In experiments on Cs2ZrCl6 (Fm-3m), the formation enthalpy is -1992 kJ/mol (298 K).
Task: estimate the PBE result for vacancy-ordered double perovskite Cs₂ZrCl₆.
Answer: energy of formation -2.06 eV/atom

Q: What does r2SCANh give for Ba2SiSe4 in P21/m?
A: The energy of formation is -1.75 eV/atom.